Simulation summary

[r²SCAN+rVV10] m-Hf0.5Zr0.5O2 (-101) slab in vacuum (P21/c, 8 cation layers), Hf and Zr in alternate planes, with 2 H2O taken up on each face per 35 Å² cell (remark: not checked against measurements; sensitive to the arrangement of H; the k-mesh can miss a band edge): mean IE of the two faces = 6.63 eV, electron affinity averaged over both surfaces = 2.25 eV, calculated band-gap energy (counting any surface states) = 4.37 eV
[HSE06 on r²SCAN+rVV10 geometries] a free-standing (010) film of 6 cation layers cut from polar orthorhombic (Pca21) ZrO2, polar axis c, with 1 × (O replaced by NH) on each face per 27 Å² cell (remark: this method missed its lab check; sensitive to the arrangement of H; the k-mesh can miss a band edge): ionization energy from the bulk VBM averaged over both surfaces = 7.56 eV
[r²SCAN+rVV10] slab model of the antipolar orthorhombic Pbca HfO2 (211) surface (free-standing, 5 cation layers), indexed on a 10.0 × 5.2 × 5.0 Å cell, at +1.5% biaxial strain, bare (remark: not checked against measurements; the k-mesh can miss a band edge): mean IE of the two faces = 6.97 eV, electron affinity averaged over both surfaces = 2.67 eV, calculated band-gap energy (counting any surface states) = 4.30 eV